c-BN, C–vacancy complex (C_B–V_B), charge -1, spin 1/2, about Cs symmetry, nucleus: B with 4 N at 1.52 to 1.59 Å, 1.52 Å from the atom with the most spin, mean of 2 alike by PBEsol on HSE06 geometries -> ¹¹B Fermi contact term A_iso -10.7 MHz, ¹¹B anisotropic hyperfine constant b (A∥ = a + 2b) 2.19 MHz, CQ(¹¹B) 0.51 MHz, Voronoi spin population of the atom 0.001 electrons